{"formula": "Ga3NP2", "sg": "P3m1, no. 156", "xc": "LDA", "volume [Å³ per atom]": 16.8}
{"formula": "ordered AlP0.5As0.5", "sg": "P3m1, no. 156", "case": "under uniaxial strain of -2% in the [0001] direction", "xc": "PBE", "volume [Å³ per atom]": 21.9}
{"formula": "AlGa3InY3N8", "sg": "Pm, no. 6", "xc": "PET-OMAD-S+D3(BJ) (machine-learned potential)", "volume [Å³ per atom]": 13.8}
{"formula": "AlCuAg", "sg": "R3m, no. 160", "xc": "PBEsol", "volume [Å³ per atom]": 14.5}
{"formula": "ordered Mg0.25Zn0.75O", "sg": "Pc, no. 7", "xc": "rigid-ion Morse (force field)", "volume [Å³ per atom]": 11.7}
{"formula": "Al6FeMo", "sg": "C2/m, no. 12", "case": "(100) biaxial strain, ε = +2.4%", "xc": "MACE-MPA-0 (machine-learned potential)", "volume [Å³ per atom]": 14.5}
{"formula": "ordered Mg0.2Zn0.8O", "sg": "I-4m2, no. 119", "case": "(100) biaxial strain, ε = -1.5%", "xc": "rigid-ion Morse (force field)", "volume [Å³ per atom]": 11.6}
{"formula": "ordered Hg0.5Cd0.5Se", "sg": "P6_3mc, no. 186", "xc": "Stillinger-Weber (force field)", "volume [Å³ per atom]": 27.9}